Task: estimate the r2SCAN result for heavily doped InP (F-43m) with 3.12% substitution of In by Zr ([Zr] = 6.1×10²⁰ cm⁻³) (periodic array of neutral dopants, at the undoped r2SCAN+rVV10 lattice, site symmetry -42m) (remark: the same calculation in HSE06 missed its lab check; another form is close in energy, and other methods may prefer it; dopant states pin the Fermi level, so the carrier count is an estimate).
Answer: change in the electron optical mass on including SOC (rigid bands of the undoped host filled with as many electrons) 2 %